HSE06-D3(BJ)//r2SCAN+rVV10 predicts that the reaction [CH3O3S]* + Hf(NMe2)4 → NMe2* + [CH3O3S]Hf(NMe2)3 (Hf(NMe2)4 = tetrakis(dimethylamido)hafnium) at a full inhibitor layer of methanesulfonic acid (bound by MeSO3H + NH2* → CH3SO3* + NH3; 3.4 per nm²), less one molecule per cell, on amorphous Si₃N₄ with 4.3×10¹⁴ cm⁻² NH₂ and 4.3×10¹⁴ cm⁻² NH (1.16 nm² cell) (remark: not checked against measurements; its edge-sharing tetrahedra may be unusually reactive; one patch of a glass that a learned potential made; the separated products may be too high; the slab has a lower form) has a reaction energy (from the separated reactants to the separated products) of -0.57 eV.
ωB97X-D3(BJ) predicts that gaseous SF5Br⁺ (doublet, cation of: bromopentafluorosulfur) has a zero-point energy of 0.511 eV, a lowest harmonic wavenumber of 124 cm-1 and a highest harmonic wavenumber of 1008 cm-1.